Calculated properties

Crystal; Space group; System; Functional; Remark; Result
Ba5 Hf4 S13; I4/mmm; conduction electrons; r2SCAN with spin–orbit coupling; The undoped crystal's own electrons and holes change the coefficient by 10 μV/K or more up to 10¹⁸ per cm³ at 900 K, and the second set's often at heavier doping and lower temperature too. Those values hang on the gap, and on giving electrons and holes the same relaxation time. r2SCAN usually makes a gap too narrow. HSE06 gives these bands a gap of 1.37 eV; "thermopower at 300 K for a doping level of 1e+18 cm⁻³ -418 μV K⁻¹; thermopower at 300 K for a doping level of 1e+19 cm⁻³ -222 μV K⁻¹; thermopower at 300 K for a doping level of 1e+20 cm⁻³ -55 μV K⁻¹"
SrAu2O4; I41/a; electrons; r2SCAN with spin–orbit coupling; -; "thermopower at 300 K for a doping level of 1e+18 cm⁻³ -668 μV K⁻¹; thermopower at 300 K for a doping level of 1e+19 cm⁻³ -469 μV K⁻¹; thermopower at 300 K for a doping level of 1e+20 cm⁻³ -272 μV K⁻¹; thermopower at 300 K for a doping level of 1e+21 cm⁻³ -93 μV K⁻¹"
P7 Y1; P21/c; conduction electrons; HSE06 with spin–orbit coupling; -; "thermopower at 300 K for a doping level of 1e+18 cm⁻³ -561 μV K⁻¹; thermopower at 300 K for a doping level of 1e+19 cm⁻³ -362 μV K⁻¹; thermopower at 300 K for a doping level of 1e+20 cm⁻³ -169 μV K⁻¹; thermopower at 300 K for a doping level of 1e+21 cm⁻³ -40 μV K⁻¹"
Al2 B2 O7 Sr1; R-3c; conduction electrons; HSE06 with spin–orbit coupling; -; "thermopower at 300 K for a doping level of 1e+18 cm⁻³ -414 μV K⁻¹; thermopower at 300 K for a doping level of 1e+19 cm⁻³ -222 μV K⁻¹; thermopower at 300 K for a doping level of 1e+20 cm⁻³ -72 μV K⁻¹"
lead(II,IV) oxide; Pbam; free holes; r2SCAN with spin–orbit coupling; -; "thermopower at 300 K for a doping level of 1e+18 cm⁻³ 422 μV K⁻¹; thermopower at 300 K for a doping level of 1e+19 cm⁻³ 230 μV K⁻¹; thermopower at 300 K for a doping level of 1e+20 cm⁻³ 79 μV K⁻¹; thermopower at 300 K for a doping level of 1e+21 cm⁻³ 37 μV K⁻¹"
titanite-type CaGe2O5; C2/c; electrons; r2SCAN with spin–orbit coupling; -; "thermopower at 300 K for a doping level of 1e+18 cm⁻³ -361 μV K⁻¹; thermopower at 300 K for a doping level of 1e+19 cm⁻³ -175 μV K⁻¹; thermopower at 300 K for a doping level of 1e+20 cm⁻³ -51 μV K⁻¹"
O5 Pb3 Ti1; P21; conduction electrons; HSE06 with spin–orbit coupling; -; "thermopower at 300 K for a doping level of 1e+18 cm⁻³ -604 μV K⁻¹; thermopower at 300 K for a doping level of 1e+19 cm⁻³ -408 μV K⁻¹; thermopower at 300 K for a doping level of 1e+20 cm⁻³ -220 μV K⁻¹; thermopower at 300 K for a doping level of 1e+21 cm⁻³ -60 μV K⁻¹"
lanthanum copper oxysulfide; P4/nmm; conduction electrons; HSE06 with spin–orbit coupling; -; "thermopower at 300 K for a doping level of 1e+18 cm⁻³ -469 μV K⁻¹; thermopower at 300 K for a doping level of 1e+19 cm⁻³ -274 μV K⁻¹; thermopower at 300 K for a doping level of 1e+20 cm⁻³ -104 μV K⁻¹; thermopower at 300 K for a doping level of 1e+21 cm⁻³ -38 μV K⁻¹"
α-yttrium pyrosilicate; -; free holes; HSE06 with spin–orbit coupling; The holes are so heavy that they may hop rather than move in bands, which the calculation assumes; "thermopower at 300 K for a doping level of 1e+18 cm⁻³ 714 μV K⁻¹; thermopower at 300 K for a doping level of 1e+19 cm⁻³ 515 μV K⁻¹; thermopower at 300 K for a doping level of 1e+20 cm⁻³ 316 μV K⁻¹; thermopower at 300 K for a doping level of 1e+21 cm⁻³ 115 μV K⁻¹"
Si2TeSe3; Cm; electrons; HSE06 with spin–orbit coupling; -; "thermopower at 300 K for a doping level of 1e+18 cm⁻³ -435 μV K⁻¹; thermopower at 300 K for a doping level of 1e+19 cm⁻³ -242 μV K⁻¹; thermopower at 300 K for a doping level of 1e+20 cm⁻³ -87 μV K⁻¹; thermopower at 300 K for a doping level of 1e+21 cm⁻³ -33 μV K⁻¹"
ZrAs2O7; C2/c; electrons; HSE06 with spin–orbit coupling; -; "thermopower at 300 K for a doping level of 1e+18 cm⁻³ -554 μV K⁻¹; thermopower at 300 K for a doping level of 1e+19 cm⁻³ -359 μV K⁻¹; thermopower at 300 K for a doping level of 1e+20 cm⁻³ -186 μV K⁻¹; thermopower at 300 K for a doping level of 1e+21 cm⁻³ -59 μV K⁻¹"
calcium tetrafluoroborate; C2/m; conduction electrons; r2SCAN with spin–orbit coupling; -; "thermopower at 300 K for a doping level of 1e+18 cm⁻³ -457 μV K⁻¹; thermopower at 300 K for a doping level of 1e+19 cm⁻³ -263 μV K⁻¹; thermopower at 300 K for a doping level of 1e+20 cm⁻³ -99 μV K⁻¹; thermopower at 300 K for a doping level of 1e+21 cm⁻³ -22 μV K⁻¹"